First-principles data

r²SCAN predicts that Mo3TaTi2 in Cmmm has a reflectance (450 nm) of 52 %, a reflectance (550 nm) of 51 %, a reflectance (633 nm) of 52 % and a reflectance (650 nm) of 53 %.
r²SCAN predicts that AgTlSe in Pnma has an electrons per atom (filled shells, Tl 6s) of 1.8, a band centre from the valence band top (filled shells, Tl 6s) of -4.99 eV, an electrons per atom (filled shells, Tl 6p) of 1.2, an electrons per atom (filled shells, Ag 4d) of 9.8, a band centre from the valence band top (filled shells, Ag 4d) of -3.78 eV and an electrons per atom (filled shells, Se 4p) of 4.7.
r2SCAN + spin-orbit coupling predicts that Sb2TeSe2 in Pnma has a valence spin splitting of 0.00 meV, a valence spin splitting coefficient α of 0.00 eV Å, a conduction spin splitting of 0.00 meV and a conduction spin splitting coefficient α of 0.00 eV Å.
r2SCAN+U gives cobaltaustinite (CaCoAsO5H) a quadrupole coupling size (Co) of 99.4 MHz, a highest NQR line (Co) of 20.7 MHz, a field gradient Vzz (H) of 3.53 ×10²¹ V/m², a field gradient's asymmetry (H) of 0.01, a quadrupole coupling size (H) of 0.244 MHz and a highest NQR line (H) of 0.184 MHz.
HSE predicts that Nd4N2Se3 in C2/c (remark: 4f levels left out) has a calculated least direct gap of 2.17 eV.
r²SCAN predicts that Zr5TaRu6 in Immm has a mean Bader charge (Zr) of 1.55 e, a mean Bader charge (Ta) of 1.13 e and a mean Bader charge (Ru) of -1.48 e.
r²SCAN predicts that Al3Zn3Ta2 in Pmmm has a states at Fermi level with spin-orbit coupling of 0.30 per eV per atom and a cohesive energy with spin-orbit coupling of 3.99 eV/atom.
r2SCAN+rVV10 gives PaLaBa2As4 in P2/m a volume of 31.2 Å³/atom.
r²SCAN predicts that Al12PdSc4 in Im-3m has a mean Bader charge (Sc) of 1.36 e, a mean Bader charge (Pd) of -3.39 e and a mean Bader charge (Al) of -0.17 e.
r²SCAN gives In4MgLa15 in P4/mmm a net magnetic moment of 0.11 μB/atom.
r²SCAN gives La2MoC2 in Pnma a nearest neighbours (Mo–C) of 1.93 Å and a nearest neighbours (La–C) of 2.68 Å.
r²SCAN gives Zn3Ag4MgCa2 in P-4m2 a quadrupole coupling size (Mg) of 1.40 MHz and a highest NQR line (Mg) of 0.421 MHz.